First-principles data

According to r2SCAN+rVV10, SrH2(001) with an YCuO2(11-20) overlayer, fit 2 has a work of separation of 1.48 J/m², a shortest distance across of 2.22 Å and an interface dipole of -0.0818 eV. At the r2SCAN+rVV10 with HSE06 band edges level, R-3m CdCl2(0001) on F-43m GaAs(111)B shows a valence offset (film less substrate) of -4.39 eV and a conduction offset (film less substrate) of -0.832 eV. According to r2SCAN+rVV10 with HSE06 band edges, Cu2HgSiSe4(010) on top of Si(111) has a valence offset (film less substrate) of -0.832 eV and a conduction offset (film less substrate) of -0.908 eV. According to r2SCAN+rVV10 with HSE06 band edges, P63/mmc Be(0001) on I-42d AgGaTe2(110) (remark: this method failed a lab check: a barrier's change between two metals on one substrate) has an electron barrier of 0.224 eV and a hole barrier of 0.835 eV. According to HSE06+SOC, a Ga0.6875Al0.3125As/GaP0.375As0.625 heterostructure on GaAs(001) has an electron barrier from the first layer into the second of -0.0411 eV, a hole barrier from the first layer into the second of -0.0713 eV, a theoretical first layer's gap of 1.72 eV and a theoretical second layer's gap of 1.61 eV. At the r2SCAN+rVV10 level, ZrS(001) with a Li(100) overlayer shows a work of separation of 0.834 J/m², a shortest distance across of 2.46 Å and a contact potential of -0.360 eV. At the r2SCAN+rVV10 level, AlInAs2(100) [zincblende (110)] with an Ir(100) overlayer, fit 3 shows a shortest distance across of 2.41 Å and an interface dipole of 0.602 eV. According to r2SCAN+rVV10, Al(111) with a NbP(101) overlayer, fit 4 has a work of separation of 2.32 J/m², a shortest distance across of 2.30 Å and a contact potential of 0.403 eV. At the a dielectric-dependent hybrid+SOC level, a β-Ga2O3/β-AlGaO3 heterostructure on β-AlGaO3(010) shows an electron barrier from the first layer into the second of 1.15 eV, a theoretical first layer's gap of 5.23 eV and a theoretical second layer's gap of 6.41 eV. According to r2SCAN+rVV10, B6O(0001) with a ScNi2(111) overlayer has a shortest distance across of 2.02 Å and an interface dipole of -0.326 eV. At the r2SCAN meta-GGA level, Sc5Zr3N8 (scandium zirconium nitride) in R-3m shows a density of 5.45 g/cm³, an energy above competing phases of 3 meV/atom, a cohesive energy of 6.85 eV/atom and a states at Fermi level of 0.21 per eV per atom. According to r2SCAN+rVV10, BiInO3(010) with a LaPd3(110) overlayer (remark: this method failed a lab check: work of separation) has a work of separation of 2.15 J/m². At the r2SCAN+rVV10 with HSE06 band edges level, SiS2(100) on top of cubic HfO2(111) shows a valence offset (film less substrate) of 0.891 eV and a conduction offset (film less substrate) of -0.665 eV. At the r2SCAN+rVV10 level, Cu2HgSiSe4(010) with a Ta(100) overlayer shows a shortest distance across of 2.54 Å and an interface dipole of -0.681 eV. At the r2SCAN+rVV10 level, ThRh3(111) with an Al(111) overlayer, fit 2 shows a work of separation of 4.23 J/m², a shortest distance across of 2.48 Å and a contact potential of 0.244 eV. At the r2SCAN+rVV10 with HSE06 band edges level, a MnPt(001) contact on ZnGa2Se4(001), fit 2 (remark: this method failed a lab check: a barrier's change between two metals on one substrate) shows an electron barrier of 1.57 eV and a hole barrier of 0.862 eV. At the r2SCAN+rVV10 with HSE06 band edges level, BiS2(10-1) on top of InP(100) shows a valence offset (film less substrate) of 0.0343 eV and a conduction offset (film less substrate) of 0.0786 eV. According to r2SCAN meta-GGA, the (101) face of CaZr2Ir2 intermetallic in I4/mmm has a work function of 2.83 eV. According to r2SCAN+rVV10, NbRuSb(110) with a SrS(100) overlayer, fit 2 has a work of separation of 0.922 J/m², a shortest distance across of 2.66 Å and an interface dipole of -1.52 eV. At the r2SCAN+rVV10 level, Cu3Al(001) with a Li(111) overlayer shows a work of separation of 2.00 J/m², a shortest distance across of 2.35 Å and a contact potential of -1.96 eV. According to r2SCAN+rVV10, I-4 ZnGa2Se4(100) on P4/mbm RbAlF4(001) has a work of separation of 0.103 J/m², a shortest distance across of 3.42 Å and an interface dipole of 0.207 eV. At the r2SCAN+rVV10 with HSE06 band edges level, Mg2Ge(110) on top of Zn2SnO4(100) [spinel (110)] shows a valence offset (film less substrate) of 2.76 eV and a conduction offset (film less substrate) of 0.362 eV. At the r2SCAN+rVV10 level, ScCu2 intermetallic in I4/mmm shows a work of adhesion to GaN(10−10) by r2SCAN+rVV10 of 2.82 J/m² and a wetting ratio with GaN(10−10) by r2SCAN+rVV10 of 0.68. At the a dielectric-dependent hybrid+SOC level, a BaSnO3/LaLuO3 heterostructure on Ba0.5Sr0.5ZrO3(001) (remark: this method failed a lab check: barrier for electrons) shows an electron barrier from the first layer into the second of 4.52 eV.